Simulation summary

ordered NbAs0.5P0.5 (Imm2), (100) slab, 10.1 Å film
functional: PW91
remark: doubtful: it includes the strain energy of another functional's geometry
surface formation energy: 2.37 J/m²

SnS (Pnma), (010) surface, 8.0 Å film
functional: PET-OMat-S (machine-learned potential)
surface formation energy: 0.29 J/m²

CuPt-ordered AlGaAs2 (R3m), (11-20) surface, 8.0 Å film
functional: DFT-r2SCAN
remark: doubtful: it includes the strain energy of another functional's geometry
surface formation energy: 0.78 J/m²

gallium phosphate (GaPO4) (I-4), (100) slab, 9.9 Å film
functional: MACE-MPA-0+D3(BJ) (machine-learned potential)
surface formation energy: 0.97 J/m²

ordered ZnS0.5Te0.5 (R3m), (11-20) slab, 6.1 Å film
functional: SevenNet-0 (machine-learned potential)
surface formation energy: 0.20 J/m²

body-centered cubic molybdenum, (001) slab, 15.8 Å film
functional: spline MEAM (force field)
surface formation energy: 2.88 J/m²
lab value: Mo (bcc, Im-3m): mean surface energy 2.2 J/m²

t-zirconia, (100) slab, 5.4 Å film
functional: rigid-ion Morse (force field)
remark: doubtful
surface formation energy: 2.53 J/m²
lab value: ZrO2 (tetragonal, P42/nmc): mean surface energy 0.9 J/m² (nanostructure, surface enthalpy, nanocrystalline samples, area from XRD crystallite size, oxide melt solution calorimetry)

TiGeO4 (Cmmm), (010) slab, 9.8 Å film
functional: MACE-MPA-0 (machine-learned potential)
surface formation energy: 0.94 J/m²

TiAl2 (Cmmm), (010) slab, 18.2 Å film
functional: EAM (force field)
surface formation energy: 1.09 J/m²

MnFeAl2 (P4/mmm), (110) slab, 4.0 Å film
functional: DFT-PBEsol
surface formation energy: 2.06 J/m²

ordered Hf0.5Zr0.5Si (Pmn21), (100) slab, 3.8 Å film
functional: DFT-PBEsol
surface formation energy: 2.15 J/m²

Co2NiSi6 (Immm), (100) slab, 5.7 Å film
functional: DFT-PBE
surface formation energy: 1.62 J/m²

beta-quartz-type beryllium fluoride, (10-11) slab, 13.3 Å film
functional: DFT-r2SCAN
surface formation energy: 0.70 J/m²

CaGa2 (P63/mmc), (10-10) slab, 11.5 Å film
functional: DFT-r2SCAN
remark: doubtful: the cells may differ in a second way, such as a distortion that only some of them made, so their differences needn't come from the stated change
surface formation energy: 1.32 J/m²

CoAl7 (P2/m), (110) slab, 12.1 Å film
functional: MEAM (force field)
surface formation energy: 0.81 J/m²

hafnium oxide (HfO2) (Pbca), (001) slab, 5.0 Å film
functional: vdW-DF-cx
remark: doubtful: it includes the strain energy of another functional's geometry
surface formation energy: 1.88 J/m²